Calculated properties

crystal & symmetry & system & method & remark & E$_{surf}$ [J/m2] \\
\hline
HfTa2C2 & Immm & (010) surface, 6.5 Å film & PET-OMAD-S (machine-learned potential) & - & 2.37 \\
(0001)-oriented rhombohedral Sc-Pd-Sn compound Sc$_2$Pd$_2$Sn surface & R$\bar{3}$m & 4.9 Å thick & LDA & doubtful: it includes the strain energy of another functional's geometry & 1.48 \\
(100)-oriented orthorhombic Au-Ag compound Au$_2$Ag surface & Cmcm & 8.2 Å thick & r²SCAN & - & 1.05 \\
MoPt5Cu4 & P4/mmm & (110) surface, 5.8 Å film & vdW-DF-cx & doubtful: it includes the strain energy of another functional's geometry & 2.62 \\